InSbSe2Te, freestanding sheet
functional: r2SCAN
remark: doubtful
ionisation energy: 5.45 eV

orthorhombic ScAlPb4Nb2O12 (space group Amm2, #38)
functional: PBEsol
remark: doubtful
conduction-band effective mass: 0.92 m_e

monoclinic Ge3Si3N8 (space group Cc, #9)
functional: PBE
computed largest eigenvalue gap in the neighborhood of the Fermi level: 3.076 eV
computed HOMO-LUMO gap: 3.076 eV

TiSiO4 (space group P2/c), (001) surface, 4.5 Å film
functional: PBE
electron affinity (EA): 4.42 eV